rev-vdW-DF2//r2SCAN+rVV10 predicts that the reaction O-H* + Hf(NMe2)4 → O-Hf(NMe2)3* + HNMe2 (Hf(NMe2)4 = tetrakis(dimethylamido)hafnium) at a full inhibitor layer of pyrrole (bound by pyrrole + OH* → C4H4N* + H2O; 3.3 per nm²), less one molecule per cell, on OH-terminated amorphous HfO2 (6.7 OH nm⁻²) (surface cell area 1.19 nm²) (remark: not checked against measurements; one patch of a glass that a learned potential made; the top may be a constrained point on the way into the layer) has a ΔE‡ relative to the separated reactants of -0.66 eV and an activation barrier from the adsorbed state of 0.25 eV.